Calculated properties

r²SCAN+rVV10 predicts that the etch step (*Si)GeF3 + HF(g) → *SiH + GeF4(g) (HF breaking the last Ge-Si back bond; once the site has reacted with 2 F2; Ge in place of the reacting Si atom) on Si(100)-(2×1), with one F on each dimer atom (1.18 nm² cell) has a bond length of the newly formed Si–H bond in the product state of 1.48 angstrom. r²SCAN+rVV10//rev-vdW-DF2 predicts that Si(CH3)2(OCH(CH2N(CH3)2)(CH3)) adsorbed on Cu(111) (remark: the same calculation in rev-vdW-DF2 missed its lab check) has a formation energy, gas references CH4, NH3, H2O, SiH4 and H2 of 3.18 eV.